First-principles data

ScGa₂AlO₆ (space group R3), -2.25% biaxial strain in the (0001) plane; MS2; hole mass (harmonic mean over directions) 2.046 m_e
Sr₂CaZr₂O₇ (space group I4mm); vdW-DF-cx; hole mass (harmonic mean over directions) 1.367 m_e
LiCuIn₂Te₄ (space group I4̄), +2% biaxial strain in the (001) plane; optB88-vdW; hole mass (harmonic mean over directions) 0.210 m_e
ordered Sn₀.₅Si₀.₅O₂ (space group F4̄3m); DFT-LDA (remark: doubtful); hole mass (harmonic mean over directions) 2.114 m_e
NaLiTaNbO₆ (space group R3); DFT (PBEsol); hole mass (harmonic mean over directions) 2.314 m_e
KNaCr₂Se₄ (space group C2/m), spins ferromagnetic; WC (remark: doubtful); hole mass (harmonic mean over directions) 2.341 m_e
Cd6SeSTe4 (space group P3), -1.2% uniaxial strain along [1-100]; r2SCAN meta-GGA; hole mass (harmonic mean over directions) 0.256 m_e; energy relative to the unstrained cell 0.698 meV/atom; uniaxial stress, positive in tension -0.502 GPa
ordered Sn₀.₂₅Ge₀.₇₅O₂ (space group Cmmm), -3% uniaxial strain along [001]; DFT (PBE); hole mass (harmonic mean over directions) 1.440 m_e; energy relative to the unstrained cell 11.23 meV/atom; uniaxial stress, positive in tension -11.61 GPa
InAlSe₃ (space group Cm); PBE+D3(BJ) (remark: doubtful); hole mass (harmonic mean over directions) 0.573 m_e
lanthanum aluminate (LaAlO₃) (space group Imma), at 4 GPa; DFT (PBEsol) (remark: doubtful); hole mass (harmonic mean over directions) 1.528 m_e
HfSnS4 (space group Pc); r2SCAN meta-GGA; hole mass (harmonic mean over directions) 0.616 m_e
ScLuAl₂Se₆ (space group P2₁/c); r2SCAN meta-GGA; hole mass (harmonic mean over directions) 0.448 m_e
Li5PS4Cl2 (space group Amm2); GLLB-SC; hole mass (harmonic mean over directions) 1.625 m_e
NaAg₄Cl₅ (space group C2/m), on the lattice of NaAg4Br5; DFT (PBE) (remark: doubtful); hole mass (harmonic mean over directions) 1.270 m_e
ordered Cd₀.₈Zn₀.₂Se (space group I4̄m2), +0.8% uniaxial strain along [001]; mBJ; hole mass (harmonic mean over directions) 0.403 m_e
Al4Bi2AsSb (space group P-42m); rSCAN; hole mass (harmonic mean over directions) 0.113 m_e